- Al2SSe, sheet: GGA-PBEsol ionisation energy 6.1 eV